Calculated properties

crystal & case & theory & remark & O K-edge absorption threshold (taken at a cross-section of 0.25 Mb) [eV] & E_centroid (O K-edge XAS, 528–548 eV) [eV] & location of the 1st of 3 maxima in the O K-edge absorption cross-section [eV] & O K-edge NEXAFS peak energy (2nd peak out of 3) [eV] & photon energy at the 3rd of 3 O K-edge absorption maxima [eV] \\
\hline
a-In-Zn-O (cation ratio In:Zn = 1:1) & O atom (neighbours Zn at 1.94 Å (which has 4 O), Zn at 2.06 Å (4 O), Zn at 2.16 Å (5 O), Zn at 2.19 Å (5 O), In at 2.36 Å (6 O)), defect-free, quenched sample 3, 1 eV broadening, energy scale calibrated to ZnO's measured peak & r2SCAN with half a core hole & such values missed their lab check; a learned potential made the glass & 531.65 & 538.57 & 534.0 & 539.5 & 544.2 \\